First-principles data

Compound, Case, Theory, Remark, avg. effective CN of La, Average La–ligand distance in the first coordination shell [Å], Average Bader charge of La [e], Average number of cations bonded to F, Average F–ligand distance in the first coordination shell [Å], Average Bader charge of F [e]
"free-standing Hf0.5Zr0.5O2 slab (parent phase: tetragonal P42/nmc, orientation: (101), cation layers: 6)", "indexed on a 3.6 × 3.6 × 5.2 Å cell, Hf and Zr in alternate planes, bare, doped with 1 La for Hf and 1 F for O per 45 Å² cell, dopants in the second cation layer", r2SCAN+rVV10, not checked against measurements; includes a move of the F to the surface, 7.9, 2.431, 2.15, 3, 2.250, -0.80